NbWO$_{5}$ (#38), biaxially strained by +2.4% in the (001) plane, cell otherwise fixed by DFT-PBE -> density of states within about 0.2 eV of the Fermi level 0.509 states/eV per atom, energy relative to the unstrained cell 26.28 meV/atom, mean in-plane stress, positive in tension 11.95 GPa
ordered CdSe$_{0.5}$Te$_{0.5}$ (#156), ε$_{biax}$ = -3% in the (0001) plane by DFT-PBE -> volume 31 Å³ per atom
YNbO4 (P21/c), -1% biaxial strain in the (100) plane by DFT-PBEsol -> hole mass (harmonic mean over directions) 3.590 m_e, energy relative to the unstrained cell 2.754 meV/atom, mean in-plane stress, positive in tension -3.138 GPa
Mg$_{2}$H$_{2}$GeO$_{5}$ (#44) by PBE0@PBE -> calculated smallest direct gap 6.535 eV
W$_{3}$C (#62), ε$_{biax}$ = -0.8% in the (010) plane by LAK -> density of states within about 0.4 eV of the Fermi level 0.365 states/eV per atom
Cu6SeS5 (P3m1), at 3 GPa by DFT-PBE -> volume 17 Å³ per atom
HfSeTe, sheet by DFT (r2SCAN) (remark: doubtful) -> work function 4.7 eV
ordered AlSe$_{0.75}$S$_{0.25}$ (#156), ε$_{biax}$ = -1.5% in the (0001) plane by PBE+D3(BJ) -> lattice constant a 3.629 Å, lattice constant c 16.25 Å, density 3.378 g/cm³, mean distance to the nearest neighbour 2.402 Å, shortest distance from Al to its first shell of neighbours 2.335 Å, longest distance from Al to its first shell of neighbours 2.568 Å
ZrTiO4 (Cm), +3% biaxial strain in the (001) plane by DFT (LDA) -> hole mass (harmonic mean over directions) 1.455 m_e
Al$_{3}$PAs$_{2}$ (#156) by PET-OMAD-S (machine-learned potential) -> shear modulus (Hill average) 37.80 GPa, Young's modulus (Hill average) 96.55 GPa, elastic constant C11 130.6 GPa, elastic constant C12 47.46 GPa, elastic constant C13 38.64 GPa, elastic constant C33 138.9 GPa
Co$_{2}$Ni$_{3}$Si$_{10}$ (#12), biaxially strained by +2% in the (001) plane, cell otherwise fixed by DFT-PBE -> density of states within about 0.4 eV of the Fermi level 0.210 states/eV per atom, mean in-plane stress, positive in tension 6.184 GPa
ordered GaAs$_{0.75}$P$_{0.25}$ (#8), biaxially strained by -3% in the (001) plane, cell otherwise fixed by PBE+D3+SOC -> hole mass (harmonic mean over directions) 0.172 m_e
A15 V$_{3}$Ir by DFT-PBE -> density 10.48 g/cm³, mean distance to the nearest neighbour 2.461 Å, lattice constant a 4.781 Å, mean distance from the Ir site to its 12 nearest neighbours 2.673 Å; vs experiment: a = 4.785 Å (Cr3Si type)
cubic SrTiO3 (Pm-3m) by DFT-PBEsol -> bulk modulus 185 GPa; vs experiment: bulk modulus 177 GPa (cubic perovskite, 298 K)
ordered In$_{0.75}$Ga$_{0.25}$Se$_{0.75}$S$_{0.25}$ (#156), ε$_{biax}$ = +1.2% in the (0001) plane by vdW-DF-cx -> energy relative to the unstrained cell 1.946 meV/atom, mean in-plane stress, positive in tension 0.908 GPa
Ag₆AlBi (Pmm2) by DFT-PBE -> density 9.515 g/cm³, mean distance to the nearest neighbour 2.891 Å, lattice constant a 4.725 Å, lattice constant b 6.457 Å, lattice constant c 5.051 Å, mean distance from the Al site to its 12 nearest neighbours 2.949 Å